* wurtzite AlN (space group P63mc), B on Al's site next to Sc on Al's site, charge +1, spin 1/2, about Cs symmetry, nucleus: Al with 4 N at 1.88 to 1.90 Å, 4.61 Å from the atom with the most spin, mean of 2 alike: r2SCAN on HSE06 geometries (remark: the isotropic part lacks core polarization) isotropic ²⁷Al hyperfine coupling a 4.04 MHz, axial ²⁷Al hyperfine coupling b (A∥ = a + 2b) 1.31 MHz